sodium diffusion via Si⁰–Si²⁺–O in Si(001)/SiO2 interface model A (entry 12, d(Si–Si) = 2.33 Å, ∠Si–O–Si = 138°)
functional: PET-MAD (a learned potential)
ΔE of the hop: -0.987 eV
migration barrier Em: 0.0178 eV

B hopping along Si⁰-Si³⁺-O at a rough Si(001)/SiO2 interface (entry 19: Si-Si 2.35 Å, Si-O-Si 140°)
functional: HSE06 (VASP, on relaxed structures)
ΔE of the hop: 1.17 eV
migration barrier Em: 2.26 eV

interfacial N hop in Si(001)/SiO2 (model B, O-Si⁴⁺-O route around site 31, ∠Si-O-Si 157°/141°)
functional: PET-MAD (a learned potential)
ΔE of the hop: 0.658 eV
migration barrier Em: 2.13 eV

Si⁰–Si²⁺–O diffusion pathway for oxygen at the interface between (001) silicon and SiO2 (model B, entry 48: Si–Si = 2.37 Å, Si–O–Si = 151°)
functional: PET-MAD (a learned potential)
ΔE of the hop: 5.30 eV
migration barrier Em: 5.48 eV

carbon migrating across the O–Si(IV)–O unit around site 13 (120° and 151° Si–O–Si bridges) in SiO2 glass with a single oxygen vacancy
functional: PET-MAD (a learned potential)
ΔE of the hop: -0.727 eV
migration barrier Em: 1.33 eV

elementary B diffusion step along the Si⁰–Ge–O linkage (substitutional Ge at the Si³⁺ position) at the interface between (110)-oriented silicon and SiO2 (structural model A, entry 1, with Si–Si of 2.33 Å and Si–O–Si of 125°)
functional: PET-MAD (a learned potential)
ΔE of the hop: -1.52 eV
migration barrier Em: 1.37 eV

S hopping along Si¹⁺-O-Si³⁺ at a Si(110)/SiO2 interface, model C (across 27: Si-O-Si 143°) at -0.1% strain
functional: PET-MAD (a learned potential)
ΔE of the hop: 0.353 eV
migration barrier Em: 1.03 eV

Si migration along Si¹⁺–Si¹⁺–O at the Si(111)/SiO2 interface (model A, entry 16, Si–Si bond length 2.30 Å, Si–O–Si angle 135°)
functional: PET-MAD (a learned potential)
ΔE of the hop: -1.95 eV
migration barrier Em: 0.165 eV

Ge hopping along O-Si⁴⁺-O in amorphous SiO2, model G (around 77: Si-O-Si 133° and 142°)
functional: HSE06 (VASP, on a learned potential's structure)
ΔE of the hop: 0.254 eV
migration barrier Em: 1.90 eV

Ga migration along the Si⁰-Si³⁺-O path at a rough Si(001)/SiO2 interface under +0.4% strain (entry 1, Si-Si bond length 2.35 Å, Si-O-Si angle 115°)
functional: HSE06 (VASP, on relaxed structures)
ΔE of the hop: 0.432 eV
migration barrier Em: 0.503 eV

Al hopping along O-Si⁴⁺-O in amorphous SiO2, model A (around 79: Si-O-Si 137° and 138°) at -2.5% strain
functional: r²SCAN (VASP, on a learned potential's structure)
ΔE of the hop: 0.406 eV
migration barrier Em: 1.59 eV